gaseous Se(vinyl)Cl, name: chloro(vinyl)selenium by ωB97X-D3(BJ) -> distance between the central Se atom and a coordinating C atom 1.887 Å, Se–Cl separation 2.147 Å, C–Se–Cl valence angle 100 deg